Simulation summary

[diffusion Monte Carlo on cohesion (with LDA's fixed nodes, against r²SCAN+rVV10)] Sr2SeI2 in R-3m: change in cohesive energy on going from DFT to diffusion QMC = -0.13 eV/atom
[diffusion Monte Carlo on cohesion (with LDA's fixed nodes, against r²SCAN)] CsLiMgCl4 (cesium lithium magnesium chloride) in P6_3, no. 173: change in cohesive energy on going from DFT to diffusion QMC = 0.07 eV/atom
[diffusion Monte Carlo on cohesion (with LDA's fixed nodes, against r²SCAN+rVV10)] CaMgTe2 in R-3m: change in cohesive energy on going from DFT to diffusion QMC = -0.13 eV/atom
[diffusion Monte Carlo on cohesion (with LDA's fixed nodes, against r²SCAN)] YB3O6 in Ibam: change in cohesive energy on going from DFT to diffusion QMC = 0.06 eV/atom
[diffusion Monte Carlo on cohesion (with LDA's fixed nodes, against r²SCAN)] Y3SiN4F in P6_3mc, no. 186: change in cohesive energy on going from DFT to diffusion QMC = 0.07 eV/atom
[diffusion Monte Carlo on cohesion (with LDA's fixed nodes, against r²SCAN+rVV10)] Ba2OTe in P4/nmm: change in cohesive energy on going from DFT to diffusion QMC = -0.28 eV/atom
[diffusion Monte Carlo on cohesion (with LDA's fixed nodes, against r²SCAN)] Ca2MgBe6Al3P9 in P6_3, no. 173: change in cohesive energy on going from DFT to diffusion QMC = -0.23 eV/atom
[diffusion Monte Carlo on cohesion (with LDA's fixed nodes, against r²SCAN)] Ba3B2Te6 in R-3c, no. 167: change in cohesive energy on going from DFT to diffusion QMC = 0.05 eV/atom
[diffusion Monte Carlo on cohesion (with LDA's fixed nodes, against r²SCAN)] Y3ScO6 (yttrium scandium oxide) in R3, no. 146: change in cohesive energy on going from DFT to diffusion QMC = 0.06 eV/atom
[diffusion Monte Carlo on cohesion (with LDA's fixed nodes, against r²SCAN+rVV10)] α-boron suboxide: change in cohesive energy on going from DFT to diffusion QMC = -0.27 eV/atom
[diffusion Monte Carlo on cohesion (with LDA's fixed nodes, against r²SCAN+rVV10)] dibromine pentoxide in P2_1/c, no. 14: change in cohesive energy on going from DFT to diffusion QMC = -0.33 eV/atom
[diffusion Monte Carlo on cohesion (with LDA's fixed nodes, against r²SCAN)] SrMg(CO3)2 in R-3, no. 148: change in cohesive energy on going from DFT to diffusion QMC = -0.07 eV/atom